First-principles data

PET-OMAD-S (machine-learned potential) predicts that N6Sc5Y (P2/m, monoclinic) (remark: without LO-TO splitting) has a highest phonon wavenumber at q = 0 (without LO–TO splitting) of 657 cm⁻¹.